[r2SCAN+rVV10] single W adatom at a type-A step edge (square microfacet) of Zn(0001) (remark: this method missed its lab check on metal adatoms; probably depends on the cell's size; one such structure, met by chance): E_ads (free-atom reference) after it has entered or rearranged the surface = -5.867 eV
[r2SCAN+rVV10] lone W adatom on 1.5% biaxially compressed Au(111) (remark: this method missed its lab check on metal adatoms; one such structure, met by chance): E_ads (free-atom reference) after it has entered or rearranged the surface = -4.856 eV
[DFT-PBEsol] a single Mo adatom on Al(111) with Mn in a quarter of its top layer (remark: the same calculation in r2SCAN+rVV10 missed its lab check on metal adatoms; the added element's arrangement is assumed; one such structure, met by chance): E_ads (free-atom reference) after it has entered or rearranged the surface = -6.630 eV
[r2SCAN+rVV10] isolated Ag adatom at the B-type step (triangular microfacet) on Mg(0001) (remark: this method missed its lab check on metal adatoms; one such structure, met by chance): E_ads (free-atom reference) after it has entered or rearranged the surface = -3.117 eV
[r2SCAN+rVV10] atomic H on a single PtSe₂ sheet (1T polytype, isolated adatom) (remark: not checked against measurements; one such structure, met by chance): E_ads (free-atom reference) after it has entered or rearranged the surface = -1.347 eV
[r2SCAN+rVV10] single palladium adatom on a bare InAs(110) surface (remark: this method missed its lab check on metal adatoms; one such structure, met by chance): E_ads (free-atom reference) after it has entered or rearranged the surface = -3.977 eV